Simulation summary

When a neutral Ta vacancy in Ti8Ta2C5 in P-1 (30-atom cell) is calculated with DFT-r2SCAN, the density of states within about 0.4 eV of the Fermi level is 0.591 states/eV per atom.

When a Ga_Si center (9-fold site) in BaRh6Si4 in P-6m2, #187 (1 in 12) is calculated with DFT-r2SCAN, the lattice constant a is 7.111 Å, the lattice constant c is 3.818 Å, the mean distance from the doped site to its 9 nearest neighbours is 2.534 Å and the change in volume per atom is 0.668 %.

When a Ga_In^{×} center (site 1 of 3) in AlGa4In3P8 in Pm, #6 (32-atom cell, from the pure elements) is calculated with DFT-r2SCAN, the formation energy is -0.35 eV.

We ran SevenNet-0 (machine-learned potential) on AgNa3O14Te4 in C2/m, #12 and found that its volume is 13.1 Å³/atom.

We ran DFT-r2SCAN on a Li_Ni center in CuAl2-type NiTa2 (1 in 8) and found that its lattice constant a is 6.192 Å, its lattice constant c is 4.847 Å, its mean distance from the doped site to its 10 nearest neighbours is 2.606 Å and its change in volume per atom is 0.191 %.

When ordered SrSe0.8Te0.2 in I4/m, #87 is calculated with r2SCAN+D3(BJ), the hole mass (harmonic mean over directions) is 0.452 m_e.

We ran DFT-HSE06 on a neutral Ag vacancy (next to 10 Ag and 2 Rh) in RhAg8 in I4/mmm (27-atom cell, Rh-rich) (remark: doubtful: it includes the strain energy of another functional's geometry) and found that its formation energy is 1.23 eV.

We ran GAM on the (100) surface plane of Ag2BaInMg in I-4m2, #119 (6.8 Å film) (remark: doubtful: it includes the strain energy of another functional's geometry) and found that its surface energy is 0.53 J/m2.